DFT results

CoTh$_2$N$_3$ [Immm]
functional: r2SCAN
volume: 14.1 Å³ per atom

InMo$_3$Te$_3$ [P6$_3$/m]
functional: r2SCAN+rVV10, from the elastic constants
longitudinal sound speed of a polycrystal: 3.22 km/s
shear sound speed of a polycrystal: 1.86 km/s
Debye temperature from the elastic constants: 196 K